BaLuCuFeO5 (P4mm, #99); r2SCAN+U; DOS effective mass md* of the conduction band 2.3 m_0; electron effective density of states (Nc) at 300 K 8.9e+19 cm⁻³; energy separation to the next conduction band of the same spin 1.67 eV; mh 0.57 m_0; hole density-of-states effective mass 2.6 m_0; effective DOS Nv (T = 300 K) 1e+20 cm⁻³
Ba4Ti11O26 (P1, #1); r2SCAN meta-GGA; DOS effective mass md* of the conduction band 5.9 m_0; electron effective density of states (Nc) at 300 K 3.6e+20 cm⁻³; gap to the next-higher conduction band 0.09 eV; mh 9.5 m_0; hole density-of-states effective mass 9.3 m_0; effective DOS Nv (T = 300 K) 7.2e+20 cm⁻³
KCuS (Pnma, #62); r2SCAN+rVV10; DOS effective mass md* of the conduction band 0.71 m_0; electron effective density of states (Nc) at 300 K 1.5e+19 cm⁻³; gap to the next-higher conduction band 0.22 eV; mh 1.0 m_0; hole density-of-states effective mass 7.4 m_0; effective DOS Nv (T = 300 K) 5.1e+20 cm⁻³
BaZr(PO4)2 (P-3); r2SCAN meta-GGA; DOS effective mass md* of the conduction band 5.4 m_0; electron effective density of states (Nc) at 300 K 3.2e+20 cm⁻³; gap to the next-higher conduction band 0.04 eV; mh 6.5 m_0; hole density-of-states effective mass 14 m_0; effective DOS Nv (T = 300 K) 1.3e+21 cm⁻³
C12H16N2NiO8 (P-1, #2); r2SCAN+rVV10; DOS effective mass md* of the conduction band 11 m_0; electron effective density of states (Nc) at 300 K 8.6e+20 cm⁻³; energy separation to the next conduction band of the same spin 0.00 eV; ΔE from CBM to opposite-spin CBM 0.02 eV; mh 10 m_0; hole density-of-states effective mass 6.8 m_0
LiAc2WO6 (P21/c, #14); r2SCAN+U; DOS effective mass md* of the conduction band 4.9 m_0; electron effective density of states (Nc) at 300 K 2.7e+20 cm⁻³; energy separation to the next conduction band of the same spin 0.04 eV; mh 18 m_0; hole density-of-states effective mass 17 m_0; effective DOS Nv (T = 300 K) 1.7e+21 cm⁻³
PtSnSe (P213); r2SCAN meta-GGA; DOS effective mass md* of the conduction band 3.4 m_0; electron effective density of states (Nc) at 300 K 1.5e+20 cm⁻³; gap to the next-higher conduction band 0.00 eV; mh 0.32 m_0; hole density-of-states effective mass 1.9 m_0; effective DOS Nv (T = 300 K) 6.5e+19 cm⁻³
Sb(SH)S (Pnma, #62); r2SCAN+rVV10; DOS effective mass md* of the conduction band 1.1 m_0; electron effective density of states (Nc) at 300 K 3.1e+19 cm⁻³; gap to the next-higher conduction band 0.00 eV; mh 0.78 m_0; hole density-of-states effective mass 1.3 m_0; effective DOS Nv (T = 300 K) 3.5e+19 cm⁻³
Ba4TiAs4 (P-43n, #218); r2SCAN+rVV10; DOS effective mass md* of the conduction band 1.9 m_0; electron effective density of states (Nc) at 300 K 6.8e+19 cm⁻³; gap to the next-higher conduction band 0.00 eV; mh 1.6 m_0; hole density-of-states effective mass 3.6 m_0; effective DOS Nv (T = 300 K) 1.7e+20 cm⁻³
CaSiF6·2H2O (P21/c, #14); r2SCAN meta-GGA; DOS effective mass md* of the conduction band 0.58 m_0; electron effective density of states (Nc) at 300 K 1.1e+19 cm⁻³; gap to the next-higher conduction band 1.14 eV; mh 46 m_0; hole density-of-states effective mass 25 m_0; effective DOS Nv (T = 300 K) 3.1e+21 cm⁻³
MnSb2O6 (P321); r2SCAN+U; DOS effective mass md* of the conduction band 0.20 m_0; electron effective density of states (Nc) at 300 K 2.2e+18 cm⁻³; energy separation to the next conduction band of the same spin 2.50 eV; ΔE from CBM to opposite-spin CBM 0.09 eV; mh 9.0 m_0; hole density-of-states effective mass 6.0 m_0
Sr3CaMnO6 (R-3c); r2SCAN+U; DOS effective mass md* of the conduction band 14 m_0; electron effective density of states (Nc) at 300 K 1.3e+21 cm⁻³; energy separation to the next conduction band of the same spin 0.00 eV; mh 14 m_0; hole density-of-states effective mass 9.8 m_0; effective DOS Nv (T = 300 K) 7.7e+20 cm⁻³
Al4SnO7 (Pmn21); r2SCAN meta-GGA; DOS effective mass md* of the conduction band 0.65 m_0; electron effective density of states (Nc) at 300 K 1.3e+19 cm⁻³; gap to the next-higher conduction band 0.69 eV; mh 3.3 m_0; hole density-of-states effective mass 3.8 m_0; effective DOS Nv (T = 300 K) 1.9e+20 cm⁻³
Rb3NaFe2Cl8 (C2/m, #12); r2SCAN+U+rVV10; DOS effective mass md* of the conduction band 10 m_0; electron effective density of states (Nc) at 300 K 8.1e+20 cm⁻³; energy separation to the next conduction band of the same spin 0.00 eV; mh 29 m_0; hole density-of-states effective mass 11 m_0; effective DOS Nv (T = 300 K) 9.7e+20 cm⁻³
rock salt CsBr; r2SCAN+rVV10; DOS effective mass md* of the conduction band 0.38 m_0; electron effective density of states (Nc) at 300 K 5.9e+18 cm⁻³; gap to the next-higher conduction band 1.90 eV; mh 2.6 m_0; hole density-of-states effective mass 18 m_0; effective DOS Nv (T = 300 K) 1.9e+21 cm⁻³
Ta2Ir2SnSi (Pm, #6); r2SCAN meta-GGA; DOS effective mass md* of the conduction band 0.59 m_0; electron effective density of states (Nc) at 300 K 1.2e+19 cm⁻³; gap to the next-higher conduction band 0.00 eV; mh 0.85 m_0; hole density-of-states effective mass 1.5 m_0; effective DOS Nv (T = 300 K) 4.7e+19 cm⁻³
SrP2TeO8 (P21/c); r2SCAN meta-GGA; DOS effective mass md* of the conduction band 3.6 m_0; electron effective density of states (Nc) at 300 K 1.7e+20 cm⁻³; gap to the next-higher conduction band 0.04 eV; mh 7.7 m_0; hole density-of-states effective mass 8.5 m_0; effective DOS Nv (T = 300 K) 6.2e+20 cm⁻³
Pb2CdI6 (P-31m, #162); r2SCAN+rVV10; DOS effective mass md* of the conduction band 1.1 m_0; electron effective density of states (Nc) at 300 K 2.9e+19 cm⁻³; gap to the next-higher conduction band 0.42 eV; mh 1.1 m_0; hole density-of-states effective mass 1.7 m_0; effective DOS Nv (T = 300 K) 5.7e+19 cm⁻³
Ca11InP9 (Iba2, #45); r2SCAN meta-GGA; DOS effective mass md* of the conduction band 3.7 m_0; electron effective density of states (Nc) at 300 K 1.8e+20 cm⁻³; gap to the next-higher conduction band 0.08 eV; mh 0.55 m_0; hole density-of-states effective mass 0.63 m_0; effective DOS Nv (T = 300 K) 1.3e+19 cm⁻³
Na2Lu(CO3)(PO4) (P21/m); r2SCAN meta-GGA; DOS effective mass md* of the conduction band 0.58 m_0; electron effective density of states (Nc) at 300 K 1.1e+19 cm⁻³; gap to the next-higher conduction band 1.15 eV; mh 17 m_0; hole density-of-states effective mass 16 m_0; effective DOS Nv (T = 300 K) 1.6e+21 cm⁻³
ordered K0.625Na0.375Cl (R-3m, #166); r2SCAN+rVV10; DOS effective mass md* of the conduction band 0.43 m_0; electron effective density of states (Nc) at 300 K 7.2e+18 cm⁻³; gap to the next-higher conduction band 1.22 eV; mh 3.7 m_0; hole density-of-states effective mass 6.4 m_0; effective DOS Nv (T = 300 K) 4.1e+20 cm⁻³
RbNiCl3 (P63/mmc, #194); r2SCAN+U; DOS effective mass md* of the conduction band 15 m_0; electron effective density of states (Nc) at 300 K 1.5e+21 cm⁻³; energy separation to the next conduction band of the same spin 0.00 eV; mh 4.5 m_0; hole density-of-states effective mass 7.2 m_0; effective DOS Nv (T = 300 K) 4.9e+20 cm⁻³
KAgCu2Cl4 (I222, #23); r2SCAN+rVV10; DOS effective mass md* of the conduction band 0.56 m_0; electron effective density of states (Nc) at 300 K 1.1e+19 cm⁻³; gap to the next-higher conduction band 1.23 eV; mh 1.3 m_0; hole density-of-states effective mass 1.3 m_0; effective DOS Nv (T = 300 K) 3.7e+19 cm⁻³
Cu(SCN)2 (P-1, #2); r2SCAN+rVV10; DOS effective mass md* of the conduction band 17 m_0; electron effective density of states (Nc) at 300 K 1.8e+21 cm⁻³; energy separation to the next conduction band of the same spin 2.72 eV; mh 2.1 m_0; hole density-of-states effective mass 3.5 m_0; effective DOS Nv (T = 300 K) 1.7e+20 cm⁻³
TlYIn2O6 (R3, #146); r2SCAN meta-GGA; DOS effective mass md* of the conduction band 0.26 m_0; electron effective density of states (Nc) at 300 K 3.3e+18 cm⁻³; gap to the next-higher conduction band 3.49 eV; mh 3.3 m_0; hole density-of-states effective mass 7.4 m_0; effective DOS Nv (T = 300 K) 5e+20 cm⁻³
Rb3K3MnBr8 (R-3m, #166); r2SCAN+U+rVV10; DOS effective mass md* of the conduction band 0.27 m_0; electron effective density of states (Nc) at 300 K 3.5e+18 cm⁻³; energy separation to the next conduction band of the same spin 1.57 eV; ΔE from CBM to opposite-spin CBM 0.30 eV; mh 14 m_0; hole density-of-states effective mass 9.2 m_0
Yb(BH4)2 (P42/m, #84); r2SCAN meta-GGA; DOS effective mass md* of the conduction band 0.71 m_0; electron effective density of states (Nc) at 300 K 1.5e+19 cm⁻³; gap to the next-higher conduction band 0.19 eV; mh 46 m_0; hole density-of-states effective mass 23 m_0; effective DOS Nv (T = 300 K) 2.9e+21 cm⁻³
NiAsF (P21, #4); r2SCAN meta-GGA; DOS effective mass md* of the conduction band 3.3 m_0; electron effective density of states (Nc) at 300 K 1.5e+20 cm⁻³; energy separation to the next conduction band of the same spin 0.29 eV; mh 0.96 m_0; hole density-of-states effective mass 2.4 m_0; effective DOS Nv (T = 300 K) 9.2e+19 cm⁻³
Fr2Na3Br5 (C2/m, #12); r2SCAN+rVV10; DOS effective mass md* of the conduction band 0.33 m_0; electron effective density of states (Nc) at 300 K 4.8e+18 cm⁻³; gap to the next-higher conduction band 1.42 eV; mh 3.5 m_0; hole density-of-states effective mass 6.1 m_0; effective DOS Nv (T = 300 K) 3.8e+20 cm⁻³
C26H36CoN2O14 (P-1, #2); r2SCAN+rVV10; DOS effective mass md* of the conduction band 14 m_0; electron effective density of states (Nc) at 300 K 1.3e+21 cm⁻³; energy separation to the next conduction band of the same spin 0.43 eV; ΔE from CBM to opposite-spin CBM 0.44 eV; hole density-of-states effective mass 15 m_0; effective DOS Nv (T = 300 K) 1.5e+21 cm⁻³
BiSc(PO4)2 (P-3m1, #164); r2SCAN meta-GGA; DOS effective mass md* of the conduction band 5.8 m_0; electron effective density of states (Nc) at 300 K 3.5e+20 cm⁻³; gap to the next-higher conduction band 0.52 eV; mh 4.1 m_0; hole density-of-states effective mass 5.5 m_0; effective DOS Nv (T = 300 K) 3.3e+20 cm⁻³
CsCdAuSe2 (Cmme, #67); r2SCAN+rVV10; DOS effective mass md* of the conduction band 0.43 m_0; electron effective density of states (Nc) at 300 K 7e+18 cm⁻³; gap to the next-higher conduction band 0.34 eV; mh 0.79 m_0; hole density-of-states effective mass 1.2 m_0; effective DOS Nv (T = 300 K) 3.3e+19 cm⁻³